{"formula": "Nb4CrOsB4", "sg": "P4/m", "xc": "PBEsol+SOC", "density of states within about 0.2 eV of the Fermi level [states/eV per atom]": 0.493}